Simulation summary

With r2SCAN+rVV10, we obtain for a shorted capacitor of tetragonal (P4mm) PbZr0.5Ti0.5O3 (001) between V(001) electrodes (16 cation planes thick, ending in (Zr,Ti)O2 below and PbO above, ordered alloy, bcc V strained to fit the film, single domain, polarized toward the top interface, planes counted from the interface that the polarization points away from) (remark: not checked against measurements; the electrode is strained by up to 5.3%) a mean cation Bader charge in cation plane 13 of 2.45 e, a mean cation Bader charge in cation plane 14 of 1.39 e, a mean cation Bader charge in cation plane 15 of 2.45 e and a mean cation Bader charge in cation plane 16 of 0.47 e.